First-principles data

compound  system  theory  remark  result
dissociation step *CH3C(C)CH → *CH3CC + *CH on the (110) facet of RuAl terminated by both Al and Ru  -  rev-vdW-DF2  not checked against measurements  reaction energy (each species adsorbed separately) -0.34 eV
dissociation of adsorbed N2H4 into adsorbed NH2NH and H on Cl-precovered Mo(321) (7.2 Cl atoms per nm²)  supercell area of 1.11 nm²  RPBE//rev-vdW-DF2  not checked against measurements  reaction energy (each species adsorbed separately) -0.24 eV
surface step Pt(CH3)2(CO)2* + O* → Pt(CH2)(CH3)(CO)2* + OH* on the (111) face of platinum  -  r2SCAN+rVV10//rev-vdW-DF2  this method puts whole depositions too far uphill; a bond is so stretched that an adsorbate may be little more than its pieces; a ligand is bound by another atom than usual  reaction energy (each species adsorbed separately) -0.43 eV
amorphous LaAlO3  reaction La-O + HCl → La-Cl + H-O of one molecule with one La-O bond, at one 2.6 Å bond picked for a low product, with the attacked La bonded to 7 O, and the leaving O to 4 La at angles of 97°, 113° and 126° to the bond  rev-vdW-DF2 on r2SCAN+rVV10 geometries  the same calculation in r2SCAN+rVV10 missed its lab check on reaction energies; a learned potential made the glass; other bonds change too; the search is unsure in glasses with a metal; the molecule falls apart with no barrier  reaction energy (from the free gas and the empty glass, negative if favourable) -1.36 eV